First-principles data

## MnGe2 in I4/mcm
r²SCAN results
bulk modulus B: 88 GPa

## Li2CuSn2(116) surface in I41/amd
r2SCAN+rVV10 results
surface energy γ: 0.93 J/m2

## AgZnGaS3 in P21
r2SCAN+rVV10 results
shear modulus G: 25 GPa
elastic modulus (E): 67 GPa

## MnAsO4 in P21/c
r2SCAN+U with the gap of HSE06, with independent particles results
imaginary part of the film's refractive index at 193 nm: 0.54
film n at 193 nm: 2.30

## Na7SbO6 in R3
HSE06, on the structure from r2SCANh results
electronic contribution to the relative permittivity at the HSE06 level: 2.75

## SrCdSb2 in P4/nmm
r²SCAN results
heat of formation: -0.69 eV per atom

## Co3PtO6 in P2/m
r²SCAN results
heat of formation: -1.04 eV per atom

## Y4AsTe3 in Cmmm
r2SCAN+rVV10, with independent particles results
imaginary part of the film's refractive index at 193 nm: 2.10
film n at 193 nm: 1.79
thickness giving an optical density (OD) of 3 at a wavelength of 193 nm: 51 nm

## CdAlSbSe in R3m
HSE06 results
calculated bandgap energy: 1.03 eV

## beta-Y2Si2O7 in C2/m
r²SCAN results
bulk modulus B: 148 GPa
observed: Y2Si2O7 (γ, P21/c): bulk modulus = 112 GPa (ceramic)

## MgHg4Te5(11-20) surface in R3m
r2SCAN+rVV10 results
surface energy γ: 0.30 J/m2

## LaCoSb2(101) surface in P4/nmm
r²SCAN results
surface energy γ: 0.79 J/m2

## MgTiN2 in P2/c
HSE06 results
total magnetic moment per atom: 0.00 Bohr magnetons per atom

## Sc2SiI2 in R-3m, start: HSE06
GW (G₀W₀@HSE06) results
calculated bandgap energy: 0.54 eV

## WAl5(11-20) surface in P6322
r²SCAN results
surface energy γ: 1.61 J/m2

## CaCdGe2As4 in I-4
HSE06 results
calculated bandgap energy: 0.42 eV

## SrFeIrO6 in P312
Meep, on r2SCAN with the gap of HSE06 results
wire-grid polarizer extinction ratio at 365 nm: 12.9 dB
TM transmittance of the wire-grid polarizer at 365 nm: 73 %

## TmGaO3 in P63cm, temperature: 300, grain: 20, mass of: Tm, mass: 88.9
Boltzmann equation in r2SCAN, with Tm's mass set to 88.9 results
directionally averaged κ_L at 300 K from the r2SCAN phonon BTE with one element's mass altered: 15.70 W/(m·K)
phonon thermal conductivity κ_ph in the highest-κ direction at 300 K, from the Boltzmann equation with r2SCAN and a modified mass for one element: 19.52 W/(m·K)
lattice thermal conductivity along the least conductive direction at 300 K (BTE, r2SCAN, one element's atomic mass modified): 13.79 W/(m·K)
κ_lat anisotropy ratio (max/min) at 300 K from the r2SCAN phonon BTE with mass substitution on a single element: 1.42
mean phonon thermal conductivity of the isotopically pure crystal at 300 K from the Boltzmann transport equation in r2SCAN, with the mass of one element altered: 15.89 W/(m·K)
mean fractional linewidth ⟨Γ/ω⟩ at T = 300 K from the phonon BTE (r2SCAN, one element assigned a different mass): 2.00 %

## telluropalladinite (Pd9Te4), (110) surface plane
r²SCAN results
surface energy γ: 0.72 J/m2

## rock salt SrTe
Boltzmann equation in r2SCAN results
wave-like tunneling fraction of the lattice thermal conductivity at 300 K from the Boltzmann transport equation with r2SCAN: 0.50 %
max-to-min anisotropy ratio of the phonon thermal conductivity at 300 K from r²SCAN BTE calculations: 1.00
300 K lattice thermal conductivity (LTC) in the lowest-κ direction from r2SCAN Boltzmann transport calculations: 9.94 W/(m·K)
average phonon linewidth-to-frequency ratio at 300 K from the Boltzmann transport equation with r2SCAN: 0.90 %
mean κ_lat at T = 300 K obtained by solving the phonon Boltzmann equation with r2SCAN force constants: 9.94 W/(m·K)
r2SCAN orientationally averaged lattice thermal conductivity κ_lat for 50 nm grains at 300 K: 5.4 W/(m·K)

## Sm2AlS in Cmcm, (010) surface
r²SCAN results
surface energy γ: 0.77 J/m2

## ZrTa2Al4 in I4/mmm
r²SCAN results
atomic volume: 17.4 Å^3/atom

## Sc2Pt(010) surface in Pnma
r²SCAN results
vacuum work function: 3.46 eV

## Sc3TlB in Pm-3m
r²SCAN results
heat of formation: -0.44 eV per atom